According to MACE-MPA-0 (machine-learned potential), Pb2Cd2S3Te (P4mm) (remark: without LO-TO splitting) has a top zone-centre optical mode of 312 1/cm. At the GW (G₀W₀@r2SCAN) level, Ge5S2SeTe2 (I4mm) shows a theoretical minimum direct band gap of 0.729 eV and a median of the optical transition energies of 1.776 eV. According to GGA-PBEsol, Co3PtNi2 (P2/m) (+2.25% uniaxial strain along [010], other dimensions held) has a mean NN distance of 2.450 angstrom, a minimum first-shell coordination distance d_min of Co of 2.404 angstrom and a d_max from Co to its first coordination shell of 2.601 angstrom. According to GGA-PBEsol, orthorhombic YScO₃ (Pmn2₁) has a formation energy per atom of -3.5 eV atom⁻¹. At the MACE-MPA-0 (machine-learned potential) level, trigonal Zr₂₇O₄₉ (P3m1) ((112̄0) biaxial strain, ε = +1.6%) shows a strain energy Es of 4.869 meV/atom and a mean in-plane stress (negative in compression) of 3.719 GPa. At the r2SCAN+D3(BJ) level, HfS3 (P21/m) (+0.5% uniaxial strain along [010]) shows a strain energy Es of 0.228 meV/atom and a σ (uniaxial, tension positive) of 0.802 GPa. At the GGA-PBEsol level, orthorhombic Ce₂YMn₄Sn₄ (Immm) shows an atomic volume of 21 Å^3/atom. According to HSE, trigonal NaGeBiTe₃ (P3m1) (uniaxial strain ε = +1% along [0001]) has a theoretical bandgap energy of 1.4 eV.